1. V3HfO9 in Cc: r²SCAN+U and HSE06 (remark: signs depend on the cell's orientation) piezoelectric modulus e11 -0.17 C/m², piezoelectric modulus e12 -0.16 C/m², piezoelectric modulus e13 -0.09 C/m², piezoelectric modulus e15 -0.07 C/m², piezoelectric modulus e24 0.00 C/m², piezoelectric modulus e26 0.07 C/m²
2. BGGSe (BaGa2GeSe6) in P1: r²SCAN+rVV10 and r²SCAN (remark: signs depend on the cell's orientation) piezoelectric modulus e31 -0.07 C/m², piezoelectric modulus e32 -0.04 C/m², piezoelectric modulus e33 -0.43 C/m², piezoelectric modulus e34 -0.25 C/m², piezoelectric modulus e35 -0.06 C/m², piezoelectric modulus e36 -0.15 C/m²